DFT results

Q: What does transition-state theory on HSE06-D3(BJ)//r2SCAN+rVV10 give for MoF6 adsorbed on a full inhibitor layer of acetylacetone (enol) (bound by Hacac → C5H7O2* + H*; 0.7 per nm²) on amorphous SiO2 with 4.1×10¹⁴ OH/cm² (surface cell area 1.45 nm², p = 10 Pa) (remark: not checked against measurements; one patch of a glass that a learned potential made; the slab has a lower form; with estimated vibrations)?
A: The log10 θ_mol,eq (fractional, non-reactive) at 400 °C is -6.6.